Calculated properties

Formula; Space group; Theory; Lowest zone-center optical phonon frequency (negative if imaginary) [cm⁻¹]; Mean clamped-ion dielectric constant; Directionally averaged long-wavelength refractive index; Linear birefringence (e-ray index minus o-ray index)
calcite-type AlBO3; R-3c, No. 167; PBE; 304.6; 3.215; 1.793; -0.085